Formula & Space group & Functional & Result \\
\hline
W2MnKO8 & C2/m, No. 12 & r2SCAN+SOC & magnetic anisotropy constant K 1.32 MJ/m³; magnetocrystalline anisotropy energy 1.6 meV per magnetic atom \\
Cu2SrTe2 & P-3m1, No. 164 & r2SCAN+rVV10 & shortest Cu–Te bond length 2.63 Å; shortest Sr–Te bond length 3.27 Å \\
Nb2WMo2 & Cmcm & r2SCAN meta-GGA & Drude plasma frequency 7.00 eV; rms Fermi velocity ⟨v_F²⟩^(1/2) 7.76 ×10⁵ m/s; λ × ρ0 8.32 ×10⁻¹⁶ Ω m²; lowest Drude plasma frequency 5.73 eV; maximum plasma energy ħω_p 7.59 eV; figure of merit ρλ along the optimal transport axis 7.15 ×10⁻¹⁶ Ω m² \\
ZnMgRb2F6 & Fm-3m, No. 225 & HSE06 hybrid DFT & calculated minimum vertical gap between the valence and conduction bands 8.25 eV; calculated Eg^SOC 8.24 eV \\
Ti3MgLa2Ba2O12 & R-3m, No. 166 & r2SCAN meta-GGA & effective mass of electrons in the (001) plane 1.2 mₑ; me*[001] 1.6 mₑ \\
Heusler InAu2Sm & - & r2SCAN meta-GGA & Sm 5d partial density of states at the Fermi level per eV per Sm atom 0.63; Au 5d partial density of states at the Fermi level per eV per Au atom 0.080; In 5s partial density of states at the Fermi level per eV per In atom 0.029; In 5p partial density of states at the Fermi level per eV per In atom 0.47 \\
YPt2Zn & R-3m & r2SCAN meta-GGA & resistivity–mean free path product along the worst axis 24.1 ×10⁻¹⁶ Ω m² \\
CeCsTe4 & P4/nbm, No. 125 & r2SCAN+rVV10 & formation energy from the elements -1.15 eV per atom \\
Ba9Ta2N12 & P-1, No. 2 & r2SCAN meta-GGA & average Bader volume per Ba atom 26.5 Å3; average Bader volume per Ta atom 12.8 Å3; average Bader volume per N atom 18.4 Å3 \\
Cr3V2Si3 & Ibam, No. 72 & r2SCAN meta-GGA & average Bader volume per V atom 10.3 Å3; average Bader volume per Cr atom 11.1 Å3; average Bader volume per Si atom 15.9 Å3 \\
GaAuBa3 & Fmmm, No. 69 & r2SCAN meta-GGA & resistivity–mean free path product along the worst axis 54.4 ×10⁻¹⁶ Ω m² \\
Al5Au3Ba2 & Ibam, No. 72 & r2SCAN meta-GGA & ε2^inter(3 eV) 9.9; ε2^inter(5 eV) 5.6 \\
C16H28N2NiO10S4 & P-1, No. 2 & r2SCAN+SOC & valence-band spin-splitting energy 0.00 meV; linear spin-splitting coefficient for holes 0.00 eV Å; conduction-band spin splitting 0.00 meV; conduction-band spin-splitting coefficient α 0.00 eV Å \\
Mg4Pt5Sb4 & R3m & r2SCAN meta-GGA & ε2^inter(0.5 eV) 85; ε2^inter(0.75 eV) 39; ε2^inter(1 eV) 32; ε2^inter(1.25 eV) 20; ε2^inter(1.5 eV) 13; ε2^inter(2 eV) 10 \\
Ga2Ag2Sr & I4/mmm, No. 139 & r2SCAN meta-GGA & Sr 4d partial density of states at the Fermi level per eV per Sr atom 0.57; Ag 4d partial density of states at the Fermi level per eV per Ag atom 0.072; Ga 4s partial density of states at the Fermi level per eV per Ga atom 0.067; Ga 4p partial density of states at the Fermi level per eV per Ga atom 0.57 \\
LaRhS & P-6m2 & r2SCAN meta-GGA & average Bader volume per La atom 20.1 Å3; average Bader volume per Rh atom 19.9 Å3; average Bader volume per S atom 19.6 Å3 \\